{"compound": "NiAl (nickel monoaluminide)", "space_group": "Pm3̄m", "system": "F at a vacancy of Ni near Ni on Al's site", "method": "r²SCAN", "remark": "another form has nearly the same energy", "point-defect relaxation volume from a 216-site supercell calculation [Å^3]": 0.4, "d_min(defect–Al) [angstrom]": 1.92, "Bader net charge of the fluorine atom forming the defect [e]": -1.03}
{"compound": "IrAl", "space_group": "Pm-3m", "system": "Al migration by the vacancy mechanism, self-diffusion", "method": "r²SCAN", "ground-state relaxation volume [Å^3]": -7.3, "relaxation volume at the saddle point [Å^3]": 0.3}
{"compound": "polar orthorhombic hafnium dioxide", "space_group": "Pca2₁", "system": "Al(Hf)-Y(Hf) complex, lowest formation energy configuration for each q", "method": "DD-r2SCAN", "remark": "not checked against measurements", "Ω_rel for q = -2 with EF at the valence-band maximum [Å^3]": 5.0, "relaxation volume ΔV_rel of the -2 charge state, Fermi energy at the conduction band edge [Å^3]": 1.3, "slope of defect formation energy vs. (001) biaxial tensile strain, charge state -2, Fermi level at VBM [meV/%]": -54, "∂E_form/∂ε for [100] uniaxial loading with free lateral relaxation, tensile strain positive, charge -2, Fermi energy at the VBM [meV/%]": 10}
{"compound": "hafnon (hafnium orthosilicate)", "system": "N(O)-P(Si) complex, lowest formation energy configuration for each q", "method": "r²SCAN", "remark": "not checked against measurements", "relaxation volume of the defect with charge 0 [Å^3]": -0.6, "slope of the defect formation energy versus biaxial strain in the (001) plane (tensile positive) for charge state 0 [meV/%]": -20, "strain derivative of the defect formation energy for uniaxial stress along [100] (tensile strain positive), charge state 0, minimum over defect orientations [meV/%]": -12, "highest slope of formation energy vs. tensile strain among defect orientations, uniaxial stress along [100], charge 0 [meV/%]": -7}
{"compound": "alpha-aluminium oxide", "space_group": "R3̄c", "system": "C(Al)-Ga(Al) complex, lowest formation energy configuration for each q", "method": "r²SCAN", "remark": "not checked against measurements", "Ω_rel for q = +2 with EF at the valence-band maximum [Å^3]": 6.2, "relaxation volume ΔV_rel of the +2 charge state, Fermi energy at the conduction band edge [Å^3]": 22.1}
{"compound": "sinoite (disilicon dinitride oxide)", "system": "Clᵢ defect, lowest-energy structure on the migration pathway", "method": "PBEsol", "remark": "not checked against measurements", "Ω_rel for q = +1 with EF at the valence-band maximum [Å^3]": 5.2, "relaxation volume ΔV_rel of the +1 charge state, Fermi energy at the conduction band edge [Å^3]": 15.6}
{"compound": "silicon-I", "system": "Sb(Si)-Zn(Si) complex, lowest formation energy configuration for each q", "method": "DD-r2SCAN", "Ω_rel for q = -1 with EF at the valence-band maximum [Å^3]": 12.5, "relaxation volume ΔV_rel of the -1 charge state, Fermi energy at the conduction band edge [Å^3]": 15.2, "slope of defect formation energy vs. (001) biaxial tensile strain, charge state -1, Fermi level at VBM [meV/%]": -98, "dE_f/dε for uniaxial stress ∥ [110] (ε > 0 in tension, q = -1, EF = E_VBM, min. over orientations) [meV/%]": -49, "formation energy change per unit tensile strain under [110] uniaxial stress, highest value over orientations, q = -1, EF at the valence band maximum [meV/%]": -42}
{"compound": "zinc-blende InP", "space_group": "F-43m", "system": "interstitial In, in its lowest form at each charge", "method": "HSE06", "Ω_rel for q = +1 with EF at the valence-band maximum [Å^3]": 31.9, "relaxation volume ΔV_rel of the +1 charge state, Fermi energy at the conduction band edge [Å^3]": 46.1, "slope of defect formation energy vs. (001) biaxial tensile strain, charge state +1, Fermi level at VBM [meV/%]": -128, "∂E_form/∂ε for [110] uniaxial loading with free lateral relaxation, tensile strain positive, charge +1, Fermi energy at the VBM [meV/%]": -63}
{"compound": "ZrSiO4", "space_group": "I41/amd", "system": "La on Zr's site next to N on O's site, in its lowest form at each charge", "method": "r²SCAN", "remark": "the pair may not be bound; not checked against measurements", "Ω_rel for q = -2 with EF at the valence-band maximum [Å^3]": 21.5, "relaxation volume ΔV_rel of the -2 charge state, Fermi energy at the conduction band edge [Å^3]": 12.7, "slope of defect formation energy vs. (001) biaxial tensile strain, charge state -2, Fermi level at VBM [meV/%]": -350, "dE_f/dε for uniaxial stress ∥ [100] (ε > 0 in tension, q = -2, EF = E_VBM, min. over orientations) [meV/%]": -170, "formation energy change per unit tensile strain under [100] uniaxial stress, highest value over orientations, q = -2, EF at the valence band maximum [meV/%]": -165}
{"compound": "w-aluminum nitride", "system": "Li(Al)-S(N) complex, lowest formation energy configuration for each q", "method": "r²SCAN", "remark": "not checked against measurements", "Ω_rel for q = +1 with EF at the valence-band maximum [Å^3]": 13.2, "relaxation volume ΔV_rel of the +1 charge state, Fermi energy at the conduction band edge [Å^3]": 20.0, "slope of defect formation energy vs. (001) biaxial tensile strain, charge state +1, Fermi level at VBM [meV/%]": -229, "dE_f/dε for uniaxial stress ∥ [100] (ε > 0 in tension, q = +1, EF = E_VBM, min. over orientations) [meV/%]": -88, "formation energy change per unit tensile strain under [100] uniaxial stress, highest value over orientations, q = +1, EF at the valence band maximum [meV/%]": -68}
{"compound": "RhSi (rhodium silicide)", "space_group": "Pnma", "system": "Sᵢ defect, lowest-energy site, S coordinated by 1 Si and 3 Rh, host Si pushed off lattice sites", "method": "r²SCAN", "remark": "rough, from a coarse k-mesh", "defect relaxation volume [Å^3]": 21.4}
{"compound": "cubic scandium(III) oxide", "system": "Auᵢ defect, lowest-energy structure on the migration pathway", "method": "HSE06", "remark": "a rival form or path lies close; not checked against measurements", "Ω_rel for q = +1 with EF at the valence-band maximum [Å^3]": 14.8, "relaxation volume ΔV_rel of the +1 charge state, Fermi energy at the conduction band edge [Å^3]": 16.1}
{"compound": "alpha-Ti", "space_group": "P63/mmc", "system": "interstitial He, in the lowest form on its migration path", "method": "RPBE", "remark": "a rival form or path lies close; the same calculation in PBEsol missed its lab check", "defect relaxation volume [Å^3]": 7.7}
{"compound": "beta-gallia", "space_group": "C2/m", "system": "Ca(Ga)-F(O) complex, lowest formation energy configuration for each q", "method": "HSE06", "remark": "not checked against measurements", "relaxation volume of the defect with charge 0 [Å^3]": 13.0, "slope of the defect formation energy versus biaxial strain in the (001) plane (tensile positive) for charge state 0 [meV/%]": -229, "slope of defect formation energy vs. axial tensile strain, uniaxial stress in the [100] direction, q = 0 [meV/%]": -52}
{"compound": "C-type yttrium(III) oxide", "system": "Ti(Y) defect, lowest formation energy configuration for each q", "method": "r²SCAN", "remark": "not checked against measurements", "relaxation volume of the defect with charge 0 [Å^3]": -10.8}
{"compound": "W (tungsten)", "space_group": "Im3̄m", "system": "interstitial Ar diffusion, highest saddle point along the three-dimensional migration path, Ar with 5 W in its first coordination shell", "method": "r²SCAN", "remark": "rough, from a coarse k-mesh", "defect relaxation volume [Å^3]": 20.8}
{"compound": "4H-SiC", "space_group": "P63mc", "system": "S on C's site next to interstitial H, in its lowest form at each charge", "method": "DD-r2SCAN", "remark": "not checked against measurements", "Ω_rel for q = +1 with EF at the valence-band maximum [Å^3]": 12.2, "relaxation volume ΔV_rel of the +1 charge state, Fermi energy at the conduction band edge [Å^3]": 12.7, "slope of defect formation energy vs. (001) biaxial tensile strain, charge state +1, Fermi level at VBM [meV/%]": -348, "dE_f/dε for uniaxial stress ∥ [100] (ε > 0 in tension, q = +1, EF = E_VBM, min. over orientations) [meV/%]": -141, "formation energy change per unit tensile strain under [100] uniaxial stress, highest value over orientations, q = +1, EF at the valence band maximum [meV/%]": -135}
{"compound": "tetragonal rutile tin dioxide", "system": "substitutional rhenium impurity at the tin site, global-minimum configuration found for each charge state", "method": "HSE06", "remark": "not checked against measurements", "relaxation volume of the defect with charge 0 [Å^3]": -2.0}
{"compound": "monoclinic ZrO2", "space_group": "P21/c", "system": "vanadium (V, which isn't a vacancy) on Zr's site, in its lowest form at each charge", "method": "DD-r2SCAN", "remark": "not checked against measurements", "relaxation volume of the defect with charge 0 [Å^3]": -5.7}
{"compound": "Ni₂Al₃", "space_group": "P3̄m1", "system": "Bᵢ defect, a further low-energy defect structure, host Ni dislodged to an off-lattice position by B taking its site, 8 Al and 3 Ni around the B atom, which lies 0.23 Å from the closest ideal Ni site", "method": "r²SCAN", "remark": "rough, from a coarse k-mesh", "defect relaxation volume [Å^3]": -1.4}
{"compound": "hexagonal lanthanum(III) oxide", "system": "F(O)-Sr(La) complex, lowest formation energy configuration for each q", "method": "r²SCAN", "remark": "the pair may not be bound; not checked against measurements", "Ω_rel for q = -2 with EF at the valence-band maximum [Å^3]": 5.4, "relaxation volume ΔV_rel of the -2 charge state, Fermi energy at the conduction band edge [Å^3]": 4.8, "slope of defect formation energy vs. (001) biaxial tensile strain, charge state -2, Fermi level at VBM [meV/%]": -175, "dE_f/dε for uniaxial stress ∥ [100] (ε > 0 in tension, q = -2, EF = E_VBM, min. over orientations) [meV/%]": -34, "formation energy change per unit tensile strain under [100] uniaxial stress, highest value over orientations, q = -2, EF at the valence band maximum [meV/%]": -33}
{"compound": "wurtzite GaN", "space_group": "P63mc", "system": "Sn on Ga's site next to Zn on Ga's site, in its lowest form at each charge", "method": "HSE06", "remark": "not checked against measurements", "relaxation volume of the defect with charge 0 [Å^3]": 8.0, "slope of the defect formation energy versus biaxial strain in the (001) plane (tensile positive) for charge state 0 [meV/%]": -156, "strain derivative of the defect formation energy for uniaxial stress along [100] (tensile strain positive), charge state 0, minimum over defect orientations [meV/%]": -54, "highest slope of formation energy vs. tensile strain among defect orientations, uniaxial stress along [100], charge 0 [meV/%]": -53}
{"compound": "diamond-cubic Ge", "space_group": "Fd-3m", "system": "Fe on Ge's site, in its lowest form at each charge", "method": "DD-r2SCAN", "remark": "the spin is unsure", "Ω_rel for q = -1 with EF at the valence-band maximum [Å^3]": 1.4, "relaxation volume ΔV_rel of the -1 charge state, Fermi energy at the conduction band edge [Å^3]": -6.4, "slope of defect formation energy vs. (001) biaxial tensile strain, charge state -1, Fermi level at VBM [meV/%]": -8, "∂E_form/∂ε for [110] uniaxial loading with free lateral relaxation, tensile strain positive, charge -1, Fermi energy at the VBM [meV/%]": -4}
{"compound": "rhombohedral LaAlO3", "space_group": "R-3c", "system": "Zn on Al's site, in its lowest form at each charge", "method": "DD-r2SCAN", "remark": "rough, as the host's stress is far from linear; not checked against measurements", "relaxation volume of the defect with charge 0 [Å^3]": 8.8}
{"compound": "cubic boron arsenide", "system": "Be(B)-Si(B) complex, lowest formation energy configuration for each q", "method": "r²SCAN", "remark": "not checked against measurements", "relaxation volume of the defect with charge 0 [Å^3]": 19.2, "minimum dE_f/dε over defect orientations for biaxial tensile strain in the (001) plane, charge state 0 [meV/%]": -264, "(dE_f/dε_∥)_max over orientations, (001) biaxial strain, tension positive, q = 0 [meV/%]": -251, "strain derivative of the defect formation energy for uniaxial stress along [110] (tensile strain positive), charge state 0, minimum over defect orientations [meV/%]": -130, "highest slope of formation energy vs. tensile strain among defect orientations, uniaxial stress along [110], charge 0 [meV/%]": -117}
{"compound": "Ti2AlC", "space_group": "P63/mmc", "system": "interstitial Ar, most stable site, Ar next to 2 Ti and 3 Al, host Al displaced off the lattice sites", "method": "r²SCAN", "remark": "rough, from a coarse k-mesh", "defect relaxation volume [Å^3]": 14.2}
{"compound": "TiAlN₂", "space_group": "I4₁/amd", "system": "interstitial Br diffusion, Br replacing N by kick-out at equilibrium, rate-limiting saddle for three-dimensional diffusion, Br first shell 4 N + 2 Al + 2 Ti, Al host atoms displaced off ideal sites", "method": "r²SCAN", "remark": "rough, from a coarse k-mesh", "defect relaxation volume [Å^3]": 32.5}
{"compound": "Nb", "space_group": "Im-3m", "system": "Y on Nb's site", "method": "RPBE", "remark": "the same calculation in PBEsol missed its lab check", "defect relaxation volume [Å^3]": 10.3, "dE_f/dε for biaxial strain in the (110) plane, tension positive [meV/%]": -55, "∂E_form/∂ε for [100] uniaxial loading with free lateral relaxation, tensile strain positive [meV/%]": -31}
{"compound": "quartz (silicon dioxide)", "space_group": "P3₂21", "system": "Al(Si)-N(O) complex, lowest formation energy configuration for each q", "method": "r²SCAN", "remark": "not checked against measurements", "relaxation volume of the defect with charge 0 [Å^3]": 14.1}
{"compound": "zinc-blende ZnSe", "space_group": "F-43m", "system": "vacancy of Se next to a vacancy of Zn, in its lowest form at each charge", "method": "DD-r2SCAN", "remark": "not checked against measurements", "relaxation volume of the defect with charge 0 [Å^3]": 2.5, "slope of the defect formation energy versus biaxial strain in the (001) plane (tensile positive) for charge state 0 [meV/%]": -9, "strain derivative of the defect formation energy for uniaxial stress along [110] (tensile strain positive), charge state 0, minimum over defect orientations [meV/%]": -12, "highest slope of formation energy vs. tensile strain among defect orientations, uniaxial stress along [110], charge 0 [meV/%]": 4}
{"compound": "HfZrO4", "space_group": "Pc", "system": "Si on Hf's site next to Si on Hf's site, an ordered alloy, in its lowest form at each charge", "method": "DD-r2SCAN", "remark": "not checked against measurements", "relaxation volume of the defect with charge 0 [Å^3]": -9.0, "slope of the defect formation energy versus biaxial strain in the (001) plane (tensile positive) for charge state 0 [meV/%]": -10, "slope of defect formation energy vs. axial tensile strain, uniaxial stress in the [100] direction, q = 0 [meV/%]": -114}
{"compound": "B4 zinc(II) oxide", "system": "Pt(Zn) defect, lowest formation energy configuration for each q", "method": "HSE06", "remark": "the spin is unsure; not checked against measurements", "Ω_rel for q = +2 with EF at the valence-band maximum [Å^3]": 13.1, "relaxation volume ΔV_rel of the +2 charge state, Fermi energy at the conduction band edge [Å^3]": 18.3, "slope of defect formation energy vs. (001) biaxial tensile strain, charge state +2, Fermi level at VBM [meV/%]": -215, "∂E_form/∂ε for [100] uniaxial loading with free lateral relaxation, tensile strain positive, charge +2, Fermi energy at the VBM [meV/%]": -61}